DFT results

## Al13Cr4Si4 (space group F-43m, cubic), compare: mixture
PBEsol against the same mixture relaxed again results
energy in PBEsol above the mixture of its competing phases: -97 meV per atom

## Ge2NbTi2 (space group P4/mbm, tetragonal), compare: mixture
PBEsol against the same mixture relaxed again results
energy in PBEsol above the mixture of its competing phases: 16 meV per atom

## pyrochlore-type O3PbTc, compare: mixture
PBEsol against the same mixture relaxed again results
energy in PBEsol above the mixture of its competing phases: 44 meV per atom

## GaMg16Ra2 (space group R3m, rhombohedral), compare: mixture
PBEsol against the same mixture results
energy in PBEsol above the mixture of its competing phases: 11 meV per atom

## monoclinic C5Nb6, compare: mixture
PBEsol against the same mixture relaxed again results
energy in PBEsol above the mixture of its competing phases: -67 meV per atom

## GaZr4N3 (space group P63/mmc), compare: mixture
PBEsol against the same mixture relaxed again results
energy in PBEsol above the mixture of its competing phases: 7 meV per atom

## As2CoZr6 (space group P-62m, hexagonal), compare: mixture
PBEsol against the same mixture relaxed again results
energy in PBEsol above the mixture of its competing phases: -33 meV per atom

## Co4GaY4 (space group C2/m, monoclinic), compare: mixture
PBEsol against the same mixture relaxed again results
energy in PBEsol above the mixture of its competing phases: -21 meV per atom

## Al2CoY (space group Cmcm, orthorhombic), compare: mixture
PBEsol against the same mixture relaxed again results
energy in PBEsol above the mixture of its competing phases: -16 meV per atom

## Cd2Pd5Tl (space group I4/mmm, tetragonal), compare: mixture
PBEsol against the same mixture relaxed again results
energy in PBEsol above the mixture of its competing phases: 7 meV per atom

## ordered Zr0.75Ti0.25N (space group R-3m, rhombohedral), compare: mixture
PBEsol against the same mixture relaxed again results
energy in PBEsol above the mixture of its competing phases: 37 meV per atom

## HfNb5C4 (space group C2/m), compare: mixture
PBEsol against the same mixture relaxed again results
energy in PBEsol above the mixture of its competing phases: 60 meV per atom